a bilayer of WSiGeN4 (N-Si-N-W-N-Ge-N from the bottom) on WSi2N4 with its upper layer shifted 1/6 of the cell's long diagonal from AbBcBbA AbBcBbA stacking (sites lettered from the bottom, anions in capitals, strained to a common lattice, AbBcBbA BcCaCcB is at 1/3) was studied in r²SCAN+rVV10 (remark: not checked against measurements), where its stacking energy relative to AbBcBbA BcCaCcB equals 40.41 meV per unit cell, its vdW gap d_vdW (atomic plane to atomic plane) equals 3.271 Å and its electrostatic potential jump from the vacuum below to the vacuum above equals -526.1 mV.

Within r²SCAN+rVV10//rev-vdW-DF2, TiCpCl3 adsorbed on Al-terminated γ-TiAl(110) precovered with 3.7 CH3CH(CH2)CH3 per nm² (surface cell area 1.37 nm²) (remark: the same calculation in rev-vdW-DF2 missed its lab check on clean surfaces; the surface itself rearranges; may include a further rebuilding of the surface; the slab's lower magnetic state isn't used) is found to have a ΔE_ads (negative for stable adsorption) of -0.54 eV.

Within HSE06+D3(BJ), V_N near the h-BN/1L-WSe2 interface (5.1 Å into the h-BN from interface 1, at a site bonded to 3 B, Fermi level at the VBM of monolayer WSe2, against N2 molecules) (remark: one site in one model; not checked against measurements) is found to have a formation energy of the defect with charge q = 0 of 8.29 eV.

The reaction Si-H + HBr → Si-Br + H2 of one molecule with one Si-H bond in amorphous Si52N56H16 (a model of Si-rich SiN:H at 13 at.% H concentration) (at one 1.5 Å bond picked for a low transition state and for a low product, with the attacked Si bonded to 1 H, 2 N and 1 Si, and the leaving H to 1 Si) was studied in transition-state theory on r²SCAN+rVV10 (remark: not checked against measurements; the glass is a bond-switching model; no tunnelling or back reaction), where its log10 of the pre-exponential factor in s⁻¹ at 25 °C, including the zero-point contribution equals 13.3, its log₁₀ k (k in s⁻¹, from the reactant complex, 400 °C) equals 11.2, its log10 per-bond rate (s⁻¹, equilibrated with 1 bar of gas, 400 °C) equals 6.0, its log10 of the pre-exponential factor in s⁻¹ at 400 °C, including the zero-point contribution equals 13.4, its log₁₀ k (k in s⁻¹, from the reactant complex, 900 °C) equals 12.2 and its log10 per-bond rate (s⁻¹, equilibrated with 1 bar of gas, 900 °C) equals 6.2.